Crystal, Space group, Method, Result
tetragonal Ti₂Mo, "I4/mmm, tetragonal", r2SCAN, absorptive part ε_2 of the interband dielectric function averaged from 800 to 2500 nm 42
monoclinic Cs₂RbPuCl₆, "P2₁/c, monoclinic", r2SCAN+U, electric field gradient (EFG) V_zz at cesium nuclei -2.75 ×10²¹ V/m²; Cs-site field-gradient asymmetry parameter 0.22; absolute value of the nuclear quadrupole coupling constant of cesium 0.228 MHz; highest nuclear quadrupole resonance frequency of cesium 0.049 MHz; electric field gradient (EFG) V_zz at rubidium nuclei 0.95 ×10²¹ V/m²; Rb-site field-gradient asymmetry parameter 0.20
monoclinic Nb₂Pd₄Au₃, "C2/m, monoclinic", r2SCAN, incompressibility 200 GPa
orthorhombic KU₃O₉, "Cmmm, orthorhombic", r2SCAN+U, hull distance 32 meV per atom; density ρ 6.34 g/cm³
orthorhombic TiFe₆Ga₆, "Immm, orthorhombic", r2SCAN, worst-axis ρ_0λ 26.3 ×10⁻¹⁶ Ω m²; spin polarization of the current 51 %
monoclinic Sc₂AuZn₂, "Cm, monoclinic", r2SCAN, calculated band gap with SOC 0.00 eV
tetragonal TaCo₅Ga₄, "P4/mmm, tetragonal", r2SCAN, Bader partial charge averaged over Ta sites 0.96 e; Bader partial charge averaged over Co sites -0.41 e; Bader partial charge averaged over Ga sites 0.28 e
Ba2CaMg, P4mm, r2SCAN, worst-axis ρ_0λ 78.2 ×10⁻¹⁶ Ω m²; spin polarization of the current 19 %